DFT results

Formula	Space group	System	Method	Remark	Result	expt.
ZrHf2SiO8	No. 115	in the Hf2ZrTiO8 lattice	PBEsol	-	calculated VBM–CBM gap 1.44 eV	-
InSbSe3	-	freestanding sheet	RPBE	doubtful: it includes the strain energy of another functional's geometry	formation energy -0.31 eV atom⁻¹	-
rhombohedral rubidium germanium iodide	-	-	PBEsol	doubtful: the k-mesh, or the interpolation on it, may be too coarse	calculated VBM–CBM gap 0.27 eV	-
NiCoC2O6	No. 148	-	PBE	-	a-axis length 4.661 Å; lattice parameter c 14.95 Å; D_calc 4.207 g/cm3; mean nearest-neighbour distance 1.460 Å; shortest Ni–neighbor distance in the first coordination shell 2.093 Å; maximum first-shell Ni–neighbour separation r_max 2.093 Å	-
BeSO4 (beryllium sulphate)	No. 216	-	PBE	-	D_calc 1.937 g/cm3; mean nearest-neighbour distance 1.490 Å; a-axis length 7.116 Å; mean Be-site bond distance (CN = 4) 1.616 Å	BeSO4 (tetragonal, I-4): density 2.443 g/cm³
NbTiSr2O6	No. 123	-1.6% [100] uniaxial strain	PBE	-	density of electronic states g(E) within roughly 0.2 eV on either side of the Fermi level 0.201 states/eV per atom; E(ε) − E(0) 3.337 meV/atom; axial stress under uniaxial loading (tensile positive) -5.071 GPa	-
GaAl4P5	Cm	-	PBEsol	-	volume per atom 20.4 Å³/atom	-
Ga3Al2N2Sb3	Imm2	-	PBE+D3	-	volume per atom 20.7 Å³/atom	-